Formula  Space group  Method  Result
CaNi4B  P6/mmm  r2SCAN meta-GGA  imaginary part of the interband dielectric function at 0.5 eV 77; imaginary part of the interband dielectric function at 0.75 eV 48; imaginary part of the interband dielectric function at 1 eV 42; imaginary part of the interband dielectric function at 1.25 eV 29; imaginary part of the interband dielectric function at 1.5 eV 26; imaginary part of the interband dielectric function at 2 eV 18
Sr2MgAu4Al3  P-4m2  r2SCAN meta-GGA  imaginary part of the interband dielectric function at 0.5 eV 111; imaginary part of the interband dielectric function at 0.75 eV 48; imaginary part of the interband dielectric function at 1 eV 35; imaginary part of the interband dielectric function at 1.25 eV 28; imaginary part of the interband dielectric function at 1.5 eV 27; imaginary part of the interband dielectric function at 2 eV 14
Y$_2$RuZn  P4/mmm  r2SCAN meta-GGA  imaginary part of the interband dielectric function at 0.5 eV 4.8; imaginary part of the interband dielectric function at 0.75 eV 8.6; imaginary part of the interband dielectric function at 1 eV 29; imaginary part of the interband dielectric function at 1.25 eV 22; imaginary part of the interband dielectric function at 1.5 eV 19; imaginary part of the interband dielectric function at 2 eV 18
CaPtSi  Pnma  r2SCAN meta-GGA  imaginary part of the interband dielectric function at 0.5 eV 55; imaginary part of the interband dielectric function at 0.75 eV 44; imaginary part of the interband dielectric function at 1 eV 30; imaginary part of the interband dielectric function at 1.25 eV 24; imaginary part of the interband dielectric function at 1.5 eV 19; imaginary part of the interband dielectric function at 2 eV 9.0
Ti$_2$PdPt$_3$  Cmmm  r2SCAN meta-GGA  imaginary part of the interband dielectric function at 0.5 eV 50; imaginary part of the interband dielectric function at 0.75 eV 34; imaginary part of the interband dielectric function at 1 eV 36; imaginary part of the interband dielectric function at 1.25 eV 43; imaginary part of the interband dielectric function at 1.5 eV 36; imaginary part of the interband dielectric function at 2 eV 28
Ba$_2$Au$_7$Zn  P$\bar{4}$m2  r2SCAN meta-GGA  imaginary part of the interband dielectric function at 3 eV 7.5; imaginary part of the interband dielectric function at 5 eV 5.0
Sr$_2$IrCu  R3m  r2SCAN+rVV10  imaginary part of the interband dielectric function at 3 eV 8.5; imaginary part of the interband dielectric function at 5 eV 2.9
CaAuGa$_5$  P4/mmm  r2SCAN meta-GGA  imaginary part of the interband dielectric function at 3 eV 12; imaginary part of the interband dielectric function at 5 eV 5.1